Calculated properties

## monoclinic silver nickel technetium oxide AgNiTc2O8 (space group C2/m, #12)
r2SCAN+U results
N_4d(E_F) of Ag in states/(eV·Ag atom): 0.042
N_3d(E_F) of Ni in states/(eV·Ni atom): 0.39
N_4d(E_F) of Tc in states/(eV·Tc atom): 0.96
N_2p(E_F) of O in states/(eV·O atom): 0.21

## Yb2Zn17 (space group R-3m)
r2SCAN results
modulus of rigidity: 48.9 GPa
tensile modulus: 124 GPa
transverse contraction ratio: 0.26
theoretical density: 8.21 g cm⁻³
hydrostatic bulk modulus: 86.4 GPa
universal anisotropy index A^U: 0.08

## TbTi2Ga4 (space group I4/mmm)
r2SCAN results
bulk modulus B: 102 GPa

## trigonal rubidium cadmium manganese chloride Rb3CdMn2Cl9 (space group P-3m1, #164)
HSE06 results
largest unsigned sphere-projected magnetic moment among manganese sites: 4.46 μ_B

## orthorhombic niobium molybdenum silicide NbMoSi (space group Pnma, #62)
r2SCAN results
N_4d(E_F) of Nb in states/(eV·Nb atom): 0.87
N_4d(E_F) of Mo in states/(eV·Mo atom): 0.94
N_3p(E_F) of Si in states/(eV·Si atom): 0.099

## monoclinic RbNb2PSe10 (space group Pc, #7)
r2SCAN+rVV10 results
E_above_hull: 2 meV/atom
E_coh per atom: 3.90 eV/atom
theoretical density: 4.83 g cm⁻³

## monoclinic Cu-Au-Zn compound Cu2Au3Zn2 (space group C2/m, #12)
r2SCAN results
second-order elastic constant C11: 185 GPa
second-order elastic constant C12: 127 GPa
second-order elastic constant C13: 127 GPa
second-order elastic constant C22: 199 GPa
second-order elastic constant C23: 87.7 GPa
second-order elastic constant C33: 162 GPa

## monoclinic lanthanum phosphide LaP2 (space group Cc, #9)
r2SCAN + SOC results
valence-band spin splitting: 2 meV
spin-splitting coefficient α_VB: 0.09 eV Å
spin splitting of the conduction band: 1 meV

## Cu2MnInS4 (space group I-42m)
r2SCAN results
average Cu Bader charge: 0.60 e
average Mn Bader charge: 1.22 e
average In Bader charge: 1.32 e
average S Bader charge: -0.93 e

## CaY2In9 (space group P4/mmm)
r2SCAN results
optical reflectivity R at 450 nm: 72 %
optical reflectivity R at 550 nm: 76 %
optical reflectivity R at 633 nm: 76 %
optical reflectivity R at 650 nm: 76 %

## triclinic CoC2O4·4H2O (space group P-1, #2)
HSE06 results
largest unsigned sphere-projected magnetic moment among cobalt sites: 2.63 μ_B

## tetragonal CsRb2I2Br (space group I4/mmm, #139)
r2SCAN+rVV10 results
electron effective mass: 0.36 mₑ